Within HSE06 hybrid DFT, an O vacancy in amorphous In-Zn oxide (In:Zn = 1:5) (150-atom sample no. 4, Fermi level at the conduction band minimum, against ½O2) (remark: a learned potential made the glass; not checked against measurements; corrected for the glass's own relaxation) is found to have a lowest defect formation energy over all sites, charge state +2 of 1.72 eV and a lowest defect formation energy over all sites, charge state 0 of 2.74 eV.

Within HSE06 hybrid DFT, an O vacancy in amorphous In-Zn oxide (In:Zn = 1:1) (162-atom sample no. 2, Fermi level at the conduction band minimum, against ½O2) (remark: a learned potential made the glass; not checked against measurements) is found to have a lowest defect formation energy over all sites, charge state +2 of 1.52 eV and a lowest defect formation energy over all sites, charge state 0 of 2.00 eV.

vacant O site in amorphous In–Ga–Zn oxide (In:Ga:Zn = 1:1:4) (156-atom sample no. 1, Fermi level at the conduction band minimum, against ½O2) was studied in HISS (remark: a learned potential made the glass; not checked against measurements), where its lowest defect formation energy over all sites, charge state +2 equals 3.20 eV and its lowest defect formation energy over all sites, charge state 0 equals 2.78 eV.

Within HSE06 hybrid DFT, H interstitial in amorphous Ga-Zn-O (Ga:Zn = 1:2) (156-atom sample no. 4, Fermi level at the conduction band minimum, against ½H2) (remark: a learned potential made the glass; not checked against measurements) is found to have a lowest defect formation energy over all sites, charge state +1 of -0.74 eV, a most-stable-site formation energy (charge -1, only hydridic H counted at -1) of 0.24 eV and an E$_{form}$ at the most stable site (OH beside 2 trapped e⁻, q = -1) of 0.30 eV.